## 2H-MoTe2 (P63/mmc) with Sn on 4.17% of the Mo sites (5.4×10²⁰ cm⁻³), bulk layered crystal, periodic array of neutral dopants, at the undoped r2SCAN+rVV10 lattice, site symmetry -6m2
r2SCAN+rVV10 results
remark: not checked against measurements
mean nearest-neighbor distance of Sn: 2.896 Å
displacement of Sn from the lattice site: 0.00 Å
magnetic moment per dopant: 2 μB
mean nearest-neighbor distance of the replaced atom in the undoped host: 2.722 Å